We ran DFT-r2SCAN on the Si adatom on Mo/Si-terminated C11b MoSi2(103) (ideal cut) (remark: not checked against measurements; may include the magnetism of the slab's underside; this ideal face wouldn't be stable in equilibrium; may not be converged with the cell's size) and found that its effective formation energy (against the bulk, stoichiometric crystal at 300 °C) is -0.12 eV.